Simulation summary

Formula & Case & Theory & Remark & ΔE_B(O 1s, initial state) with respect to the pristine-film O average [eV] & Defect-induced initial-state shift in the O 1s binding energy of the same atom [eV] \\
\hline
melt-quenched amorphous InGaZnO4 (quench rate 3 K/ps) & O atom (bonded to 2 In and 2 Ga; 3.59 Å from the defect) at interstitial H (charge -1; as H on metal; nearest metals Ga at 1.7 Å, Zn at 1.9 Å, Ga at 2.4 Å, Ga at 2.6 Å and Ga at 3.2 Å) & r²SCAN & not checked against measurements; a learned potential made the glass; usually not the lowest form at this charge; without the cell's charged background, about 0.2 eV higher per unit of positive charge; with the core hole its sign may differ & 0.41 & -0.08 \\
amorphous In-Ga oxide (In:Ga = 2:1) & O atom (bonded to 2 In and 2 Ga; 2.59 Å from the defect) at an O vacancy holding one H (charge +1; as H on metal; the missing O was bonded to 3 In and 1 Ga; nearest metals In at 2.1 Å, Ga at 2.1 Å, In at 2.4 Å, In at 2.6 Å and In at 3.3 Å) & r²SCAN & not checked against measurements; a learned potential made the glass; without the cell's charged background, about 0.2 eV higher per unit of positive charge; with the core hole its sign may differ & 0.50 & 0.44 \\
amorphous In-Ga-Zn oxide (In:Ga:Zn = 2:1:1) & O atom (bonded to 2 In, 1 Ga and 1 Zn; 3.86 Å from the defect) at interstitial H (charge -1; as a hydroxyl; nearest metals In at 2.6 Å, In at 2.7 Å, Zn at 2.8 Å, Ga at 2.8 Å and Zn at 3.2 Å) & r²SCAN & not checked against measurements; a learned potential made the glass; it may ionize in a larger cell; metals trap two of the electrons, and in HSE06 such forms are almost never as stable as charge +1; without the cell's charged background, about 0.2 eV higher per unit of positive charge; with the core hole its sign may differ & 0.12 & -0.23 \\
amorphous phase of In-Ga-Zn-O with 4:2:3 cation stoichiometry & O atom (bonded to 1 In and 3 Zn; 2.95 Å from the defect) at interstitial H (charge +1; as a hydroxyl; nearest metals Zn at 2.3 Å, Zn at 2.6 Å, Zn at 2.7 Å, In at 2.8 Å and In at 2.8 Å) & r²SCAN & not checked against measurements; a learned potential made the glass; without the cell's charged background, about 0.2 eV higher per unit of positive charge; with the core hole its sign may differ & 0.27 & 0.04 \\
amorphous phase of In-Ga-Zn-O with 1:3:6 cation stoichiometry & O atom (bonded to 1 In and 2 Ga; 2.60 Å from the defect) at interstitial H (charge -1; as H on metal; nearest metals Zn at 1.6 Å, Zn at 1.7 Å, Ga at 2.3 Å, Zn at 2.8 Å and In at 3.1 Å) & r²SCAN & not checked against measurements; a learned potential made the glass; usually not the lowest form at this charge; without the cell's charged background, about 0.2 eV higher per unit of positive charge; with the core hole its sign may differ & 0.42 & -0.13 \\
amorphous Ga-Zn mixed oxide with a molar Ga-to-Zn ratio of 5:1 & O atom (bonded to 3 Ga; 3.62 Å from the defect) at an O vacancy (charge +2; the missing O was bonded to 4 Ga; nearest metals Ga at 1.9 Å, Ga at 2.1 Å, Ga at 2.2 Å, Ga at 2.4 Å and Ga at 3.6 Å) & r²SCAN & not checked against measurements; a learned potential made the glass; without the cell's charged background, about 0.2 eV higher per unit of positive charge; with the core hole its sign may differ & 0.41 & 0.02 \\
amorphous In-Zn mixed oxide with a molar In-to-Zn ratio of 1:1 & O atom (neighbours Zn at 2.01 Å (which has 4 O), In at 2.07 Å (4 O), In at 2.20 Å (6 O); 2.69 Å from the defect) at an O vacancy (charge +2; the missing O was bonded to 2 In and 2 Zn; nearest metals Zn at 2.1 Å, In at 2.3 Å, In at 2.5 Å, Zn at 3.0 Å and Zn at 3.1 Å) & r²SCAN & not checked against measurements; a learned potential made the glass; without the cell's charged background, about 0.2 eV higher per unit of positive charge; with the core hole its sign may differ & 0.39 & 0.43 \\
amorphous phase of In-Ga-Zn-O with 4:1:1 cation stoichiometry & O atom (bonded to 2 In, 1 Ga and 1 Zn; 2.96 Å from the defect) at an O vacancy holding one H (charge -1; as H on metal; the missing O was bonded to 2 In, 1 Ga and 1 Zn; nearest metals Zn at 1.8 Å, In at 1.8 Å, Zn at 2.5 Å, In at 2.7 Å and In at 3.5 Å) & r²SCAN & not checked against measurements; a learned potential made the glass; it may ionize in a larger cell; metals trap two of the electrons, and in HSE06 such forms are almost never as stable as charge +1; without the cell's charged background, about 0.2 eV higher per unit of positive charge; with the core hole its sign may differ & -0.22 & -0.01 \\
amorphous phase of In-Ga-Zn-O with 1:1:4 cation stoichiometry & O atom (bonded to 4 Zn; 3.11 Å from the defect) at an O vacancy holding two H (charge 0; as two H on metals; the missing O was bonded to 1 Ga and 2 Zn; nearest metals Zn at 1.8 Å, Zn at 1.9 Å, Ga at 2.4 Å, Zn at 3.3 Å and Ga at 3.3 Å) & r²SCAN & not checked against measurements; a learned potential made the glass; with the core hole its sign may differ & 0.10 & 0.09 \\
amorphous phase of In-Ga-Zn-O with 3:1:1 cation stoichiometry & O atom (bonded to 2 In, 1 Ga and 1 Zn; 2.37 Å from the defect) at interstitial H (charge +1; as a hydroxyl; nearest metals In at 2.5 Å, In at 2.8 Å, In at 2.9 Å, In at 3.1 Å and In at 3.1 Å) & r²SCAN & not checked against measurements; a learned potential made the glass; without the cell's charged background, about 0.2 eV higher per unit of positive charge; with the core hole its sign may differ & 0.55 & 0.52 \\
amorphous phase of In-Ga-Zn-O with 3:1:2 cation stoichiometry & O atom (bonded to 3 In and 1 Ga; to 2 In and 1 Ga without the defect; 3.51 Å from the defect) at an O vacancy (charge 0; the missing O was bonded to 1 In, 1 Ga and 2 Zn; nearest metals Ga at 1.7 Å, In at 1.9 Å, Zn at 2.4 Å, Zn at 2.9 Å and Zn at 2.9 Å) & r²SCAN & not checked against measurements; a learned potential made the glass; includes a lasting rearrangement of the glass; with the core hole its sign may differ & -0.06 & 0.23 \\